Simulation summary

compound & symmetry & case & functional & remark & result \\
\hline
Sb2SeSTe & Cc & - & r2SCAN & doubtful & hole mass (harmonic mean over directions) 0.863 m_e \\
AlNaSbH & P63mc & lattice parameters set to NaAlAsH values & HSE06 & - & calculated band gap 1.54 eV \\
In4AuCu & P4/mmm & - & PET-OMAD-S (machine-learned potential) & - & volume 21.9 Å³/atom \\
BiBaBO4 & C2/m & - & r2SCAN & - & volume 15.7 Å³/atom \\